{"formula": "ZrRhSn", "sg": "P-62c", "case": "Bi substituting for Sn, 1 in 12", "xc": "r2SCAN", "electronic density of states near the Fermi level (within about 0.4 eV) [states/eV per atom]": 0.357}
{"formula": "MnAgIn2Te4", "sg": "No. 121", "case": "Mo replacing Mn (MoMn), 1 of 4 replaced", "xc": "PBEsol", "electronic density of states near the Fermi level (within about 0.4 eV) [states/eV per atom]": 0.399, "spin polarisation in the vicinity of the Fermi level [%]": -27.84, "total magnetic moment per cell [Bohr magnetons]": 13.07, "largest atomic spin magnetic moment [Bohr magnetons]": 4.053}